First-principles data

| crystal | case | functional | remark | CQ(⁹³Nb) [MHz] | EFG asymmetry parameter η |
|---|---|---|---|---|---|
| m-hafnium(IV) oxide | Hf-site Nb, charge 0, spin 1/2, about C1 symmetry, nucleus: Nb with 7 O at 2.00 to 2.26 Å, part of the defect and with the most spin | HSE06 | not checked against measurements | 126 | 0.62 |